Ga3As2Sb in Pmn21, on the lattice of Al3As2Sb by HSEsol -> computed energy gap 0.54 eV
AlScO₃ in R3̄ by LDA (remark: doubtful) -> harmonic mean of the directional hole effective masses 1.917 m0
NbSi₃C₄ in P3m1 by r²SCAN+SOC -> electronic density of states near the Fermi level (within about 0.2 eV) 0.296 states/eV per atom
Rb₂CsSbF₆ in R3 by HSE06 (remark: doubtful: it includes the strain energy of another functional's geometry) -> formation energy referenced to the R3 phases of Rb₃SbF₆ and Cs₃SbF₆ 3.073 meV/atom